First-principles data

Task: estimate the r2SCAN meta-GGA result for Fe4Ni5Zn [Pmmm].
Answer: plasma frequency 6.22 eV, root-mean-square Fermi velocity 5.72 ×10⁵ m/s, bulk resistivity × electron mean free path 8.76 ×10⁻¹⁶ Ω m², lowest Drude plasma frequency 5.27 eV, Drude plasma energy (maximum over directions) 6.90 eV and ρλ along the most favorable axis 6.30 ×10⁻¹⁶ Ω m²

Task: estimate the r2SCAN meta-GGA result for BaCoAl6 [P4/mmm].
Answer: plasma frequency 4.44 eV, root-mean-square Fermi velocity 5.80 ×10⁵ m/s, bulk resistivity × electron mean free path 15.0 ×10⁻¹⁶ Ω m², lowest Drude plasma frequency 3.18 eV, Drude plasma energy (maximum over directions) 4.95 eV and ρλ along the most favorable axis 12.2 ×10⁻¹⁶ Ω m²

Task: estimate the r2SCAN meta-GGA result for Ti3Rh2IrGa3 [P-62m].
Answer: plasma frequency 2.67 eV, root-mean-square Fermi velocity 3.28 ×10⁵ m/s, bulk resistivity × electron mean free path 23.4 ×10⁻¹⁶ Ω m², lowest Drude plasma frequency 1.81 eV, Drude plasma energy (maximum over directions) 3.84 eV and ρλ along the most favorable axis 11.3 ×10⁻¹⁶ Ω m²

Q: What does r2SCAN meta-GGA give for Ba3Pt3Zn2 [Cmcm]?
A: The plasma frequency is 2.37 eV, the root-mean-square Fermi velocity is 3.70 ×10⁵ m/s, the bulk resistivity × electron mean free path is 34.5 ×10⁻¹⁶ Ω m², the lowest Drude plasma frequency is 2.12 eV, the Drude plasma energy (maximum over directions) is 2.53 eV and the ρλ along the most favorable axis is 31.7 ×10⁻¹⁶ Ω m².

Q: What does r2SCAN meta-GGA give for CaMg2Ga10 [Fmmm]?
A: The plasma frequency is 6.84 eV, the root-mean-square Fermi velocity is 9.54 ×10⁵ m/s, the bulk resistivity × electron mean free path is 10.8 ×10⁻¹⁶ Ω m², the lowest Drude plasma frequency is 6.35 eV, the Drude plasma energy (maximum over directions) is 7.11 eV and the ρλ along the most favorable axis is 10.3 ×10⁻¹⁶ Ω m².

Q: What does r²SCAN+rVV10 give for TaMo3Se2S6 [Pmm2]?
A: The plasma frequency is 1.63 eV, the root-mean-square Fermi velocity is 3.02 ×10⁵ m/s, the bulk resistivity × electron mean free path is 56.3 ×10⁻¹⁶ Ω m², the lowest Drude plasma frequency is 1.00 eV, the Drude plasma energy (maximum over directions) is 2.14 eV and the ρλ along the most favorable axis is 32.0 ×10⁻¹⁶ Ω m².

Q: What does r2SCAN meta-GGA give for HoPtSn [P-62m]?
A: The plasma frequency is 3.02 eV, the root-mean-square Fermi velocity is 5.09 ×10⁵ m/s, the bulk resistivity × electron mean free path is 28.5 ×10⁻¹⁶ Ω m², the lowest Drude plasma frequency is 2.35 eV, the Drude plasma energy (maximum over directions) is 4.04 eV and the ρλ along the most favorable axis is 15.6 ×10⁻¹⁶ Ω m².

Task: estimate the r2SCAN meta-GGA result for CoIr2 [Cm].
Answer: plasma frequency 5.27 eV, root-mean-square Fermi velocity 4.12 ×10⁵ m/s, bulk resistivity × electron mean free path 8.13 ×10⁻¹⁶ Ω m², lowest Drude plasma frequency 4.35 eV, Drude plasma energy (maximum over directions) 6.47 eV and ρλ along the most favorable axis 6.06 ×10⁻¹⁶ Ω m²

Q: What does r2SCAN meta-GGA give for ScMgCu2Ga2 [P-3m1]?
A: The plasma frequency is 5.81 eV, the root-mean-square Fermi velocity is 7.06 ×10⁵ m/s, the bulk resistivity × electron mean free path is 11.4 ×10⁻¹⁶ Ω m², the lowest Drude plasma frequency is 5.20 eV, the Drude plasma energy (maximum over directions) is 6.87 eV and the ρλ along the most favorable axis is 8.88 ×10⁻¹⁶ Ω m².

Task: estimate the r2SCAN meta-GGA result for Sc2InSi [Amm2].
Answer: plasma frequency 3.56 eV, root-mean-square Fermi velocity 3.91 ×10⁵ m/s, bulk resistivity × electron mean free path 15.8 ×10⁻¹⁶ Ω m², lowest Drude plasma frequency 2.35 eV, Drude plasma energy (maximum over directions) 4.77 eV and ρλ along the most favorable axis 8.76 ×10⁻¹⁶ Ω m²

Q: What does r²SCAN+rVV10 give for Ba5GaBr5 [C2/m]?
A: The plasma frequency is 0.84 eV, the root-mean-square Fermi velocity is 2.33 ×10⁵ m/s, the bulk resistivity × electron mean free path is 171 ×10⁻¹⁶ Ω m², the lowest Drude plasma frequency is 0.80 eV, the Drude plasma energy (maximum over directions) is 0.88 eV and the ρλ along the most favorable axis is 160 ×10⁻¹⁶ Ω m².

Q: What does r2SCAN meta-GGA give for Ta6CoAl2 [P-62m]?
A: The plasma frequency is 3.84 eV, the root-mean-square Fermi velocity is 4.47 ×10⁵ m/s, the bulk resistivity × electron mean free path is 15.2 ×10⁻¹⁶ Ω m², the lowest Drude plasma frequency is 1.98 eV, the Drude plasma energy (maximum over directions) is 6.04 eV and the ρλ along the most favorable axis is 6.26 ×10⁻¹⁶ Ω m².

Q: What does r2SCAN meta-GGA give for Mg3IrCu2 [P-3m1]?
A: The plasma frequency is 5.47 eV, the root-mean-square Fermi velocity is 7.66 ×10⁵ m/s, the bulk resistivity × electron mean free path is 13.2 ×10⁻¹⁶ Ω m², the lowest Drude plasma frequency is 5.02 eV, the Drude plasma energy (maximum over directions) is 5.69 eV and the ρλ along the most favorable axis is 12.4 ×10⁻¹⁶ Ω m².

Q: What does r2SCAN meta-GGA give for Ag2CuGeSe4 [I-4]?
A: The plasma frequency is 2.35 eV, the root-mean-square Fermi velocity is 2.45 ×10⁵ m/s, the bulk resistivity × electron mean free path is 25.2 ×10⁻¹⁶ Ω m², the lowest Drude plasma frequency is 2.24 eV, the Drude plasma energy (maximum over directions) is 2.40 eV and the ρλ along the most favorable axis is 23.4 ×10⁻¹⁶ Ω m².

Task: estimate the r²SCAN+rVV10 result for MgBi2 [Cmcm].
Answer: plasma frequency 5.82 eV, root-mean-square Fermi velocity 8.48 ×10⁵ m/s, bulk resistivity × electron mean free path 13.9 ×10⁻¹⁶ Ω m², lowest Drude plasma frequency 3.59 eV, Drude plasma energy (maximum over directions) 7.26 eV and ρλ along the most favorable axis 9.45 ×10⁻¹⁶ Ω m²

Q: What does r²SCAN+rVV10 give for Ta2RuTe4 [P-1]?
A: The plasma frequency is 1.57 eV, the root-mean-square Fermi velocity is 2.43 ×10⁵ m/s, the bulk resistivity × electron mean free path is 54.1 ×10⁻¹⁶ Ω m², the lowest Drude plasma frequency is 1.29 eV, the Drude plasma energy (maximum over directions) is 1.80 eV and the ρλ along the most favorable axis is 47.3 ×10⁻¹⁶ Ω m².

Task: estimate the r2SCAN meta-GGA result for Sr2Pt3AgGe4 [P-4m2].
Answer: plasma frequency 4.48 eV, root-mean-square Fermi velocity 5.98 ×10⁵ m/s, bulk resistivity × electron mean free path 15.3 ×10⁻¹⁶ Ω m², lowest Drude plasma frequency 2.75 eV, Drude plasma energy (maximum over directions) 5.14 eV and ρλ along the most favorable axis 11.7 ×10⁻¹⁶ Ω m²

Q: What does r2SCAN meta-GGA give for NiPtAl2 [P4/mmm]?
A: The plasma frequency is 6.95 eV, the root-mean-square Fermi velocity is 7.83 ×10⁵ m/s, the bulk resistivity × electron mean free path is 8.51 ×10⁻¹⁶ Ω m², the lowest Drude plasma frequency is 6.62 eV, the Drude plasma energy (maximum over directions) is 7.57 eV and the ρλ along the most favorable axis is 8.44 ×10⁻¹⁶ Ω m².

Task: estimate the r2SCAN meta-GGA result for TaNi4Pd [F-43m].
Answer: plasma frequency 3.35 eV, root-mean-square Fermi velocity 3.17 ×10⁵ m/s, bulk resistivity × electron mean free path 14.8 ×10⁻¹⁶ Ω m² and current spin polarization -35 %

Task: estimate the r2SCAN meta-GGA result for Zr4N3S [P6_3/mmc].
Answer: plasma frequency 4.40 eV, root-mean-square Fermi velocity 5.68 ×10⁵ m/s, bulk resistivity × electron mean free path 15.3 ×10⁻¹⁶ Ω m², lowest Drude plasma frequency 3.10 eV, Drude plasma energy (maximum over directions) 4.92 eV and ρλ along the most favorable axis 12.4 ×10⁻¹⁶ Ω m²

Task: estimate the r2SCAN meta-GGA result for Sr3Pd8Cu [R3m].
Answer: plasma frequency 2.91 eV, root-mean-square Fermi velocity 3.48 ×10⁵ m/s, bulk resistivity × electron mean free path 21.5 ×10⁻¹⁶ Ω m², lowest Drude plasma frequency 2.61 eV, Drude plasma energy (maximum over directions) 3.06 eV and ρλ along the most favorable axis 20.2 ×10⁻¹⁶ Ω m²

Task: estimate the r2SCAN meta-GGA result for Ni2CoSb [P4/mmm].
Answer: plasma frequency 4.70 eV, root-mean-square Fermi velocity 5.96 ×10⁵ m/s, bulk resistivity × electron mean free path 14.3 ×10⁻¹⁶ Ω m², lowest Drude plasma frequency 4.68 eV, Drude plasma energy (maximum over directions) 4.71 eV and ρλ along the most favorable axis 14.0 ×10⁻¹⁶ Ω m²

Q: What does r2SCAN meta-GGA give for Pd3PtGa [Pnma]?
A: The plasma frequency is 3.35 eV, the root-mean-square Fermi velocity is 2.78 ×10⁵ m/s, the bulk resistivity × electron mean free path is 14.3 ×10⁻¹⁶ Ω m², the lowest Drude plasma frequency is 3.07 eV, the Drude plasma energy (maximum over directions) is 3.55 eV and the ρλ along the most favorable axis is 12.3 ×10⁻¹⁶ Ω m².

Task: estimate the r2SCAN meta-GGA result for Mg2Pd3Ga [Cmmm].
Answer: plasma frequency 6.76 eV, root-mean-square Fermi velocity 8.48 ×10⁵ m/s, bulk resistivity × electron mean free path 9.48 ×10⁻¹⁶ Ω m², lowest Drude plasma frequency 6.53 eV, Drude plasma energy (maximum over directions) 6.92 eV and ρλ along the most favorable axis 8.97 ×10⁻¹⁶ Ω m²

Q: What does r2SCAN meta-GGA give for Zr6Rh5Pt [Immm]?
A: The plasma frequency is 4.50 eV, the root-mean-square Fermi velocity is 4.26 ×10⁵ m/s, the bulk resistivity × electron mean free path is 11.0 ×10⁻¹⁶ Ω m², the lowest Drude plasma frequency is 3.88 eV, the Drude plasma energy (maximum over directions) is 5.52 eV and the ρλ along the most favorable axis is 7.36 ×10⁻¹⁶ Ω m².

Q: What does r2SCAN meta-GGA give for CoRu3As8 [P2/m]?
A: The plasma frequency is 1.24 eV, the root-mean-square Fermi velocity is 3.25 ×10⁵ m/s, the bulk resistivity × electron mean free path is 106 ×10⁻¹⁶ Ω m², the lowest Drude plasma frequency is 0.55 eV, the Drude plasma energy (maximum over directions) is 1.82 eV and the ρλ along the most favorable axis is 49.6 ×10⁻¹⁶ Ω m².

Q: What does r2SCAN meta-GGA give for Y11Ag4In9 [Cmmm]?
A: The plasma frequency is 2.46 eV, the root-mean-square Fermi velocity is 3.08 ×10⁵ m/s, the bulk resistivity × electron mean free path is 28.2 ×10⁻¹⁶ Ω m², the lowest Drude plasma frequency is 1.55 eV, the Drude plasma energy (maximum over directions) is 3.51 eV and the ρλ along the most favorable axis is 14.7 ×10⁻¹⁶ Ω m².

Task: estimate the r2SCAN meta-GGA result for LaPtBN [P4/nmm].
Answer: plasma frequency 4.53 eV, root-mean-square Fermi velocity 6.25 ×10⁵ m/s, bulk resistivity × electron mean free path 15.6 ×10⁻¹⁶ Ω m², lowest Drude plasma frequency 4.39 eV, Drude plasma energy (maximum over directions) 4.79 eV and ρλ along the most favorable axis 14.4 ×10⁻¹⁶ Ω m²

Task: estimate the r2SCAN meta-GGA result for TiCo6Zn5 [P2/m].
Answer: plasma frequency 1.73 eV, root-mean-square Fermi velocity 1.79 ×10⁵ m/s, bulk resistivity × electron mean free path 33.2 ×10⁻¹⁶ Ω m², lowest Drude plasma frequency 1.52 eV, Drude plasma energy (maximum over directions) 1.95 eV and ρλ along the most favorable axis 27.6 ×10⁻¹⁶ Ω m²

Q: What does r2SCAN meta-GGA give for La2MnNiSi4 [Amm2]?
A: The plasma frequency is 1.72 eV, the root-mean-square Fermi velocity is 2.33 ×10⁵ m/s, the bulk resistivity × electron mean free path is 43.9 ×10⁻¹⁶ Ω m², the lowest Drude plasma frequency is 1.47 eV, the Drude plasma energy (maximum over directions) is 2.09 eV and the ρλ along the most favorable axis is 36.3 ×10⁻¹⁶ Ω m².

Task: estimate the r2SCAN meta-GGA result for La2IrPt3Al4 [P-4m2].
Answer: plasma frequency 3.94 eV, root-mean-square Fermi velocity 4.04 ×10⁵ m/s, bulk resistivity × electron mean free path 14.3 ×10⁻¹⁶ Ω m², lowest Drude plasma frequency 2.88 eV, Drude plasma energy (maximum over directions) 4.38 eV and ρλ along the most favorable axis 11.6 ×10⁻¹⁶ Ω m²

Q: What does r2SCAN meta-GGA give for ordered Pd2Sb0.5As0.5 [Cmc2_1]?
A: The plasma frequency is 2.93 eV, the root-mean-square Fermi velocity is 4.54 ×10⁵ m/s, the bulk resistivity × electron mean free path is 27.3 ×10⁻¹⁶ Ω m², the lowest Drude plasma frequency is 2.85 eV, the Drude plasma energy (maximum over directions) is 3.04 eV and the ρλ along the most favorable axis is 26.7 ×10⁻¹⁶ Ω m².